First-principles data

Cs$_{2}$(HF)(HF$_{2}$)Cl [Fmm2, No. 42] by r²SCAN shifted to the HSE06 gap → a-axis refractive index at 589 nm 1.50, refractive index at 589 nm for light polarized along b 1.51, refractive index n$_{c}$ at 589 nm 1.52
Sr$_{2}$CuReN$_{4}$ [P2$_{1}$/m, No. 11] by r²SCAN shifted to the HSE06 gap → a-axis refractive index at 589 nm 2.77, refractive index at 589 nm normal to the ab plane 2.90, refractive index at 589 nm for light polarized along b 2.95
K2LaYTe4 [P2/m] by r²SCAN shifted to the HSE06 gap with spin–orbit coupling → refractive index at 589 nm normal to the ab plane 2.58, refractive index at 589 nm for light polarized along b 2.89, a-axis refractive index at 589 nm 2.90
monohydrocalcite (CaCO$_{3}$·H$_{2}$O) by r²SCAN+rVV10 shifted to the HSE06 gap → n(E ⊥ c) at 589 nm 1.63, refractive index n$_{c}$ at 589 nm 1.58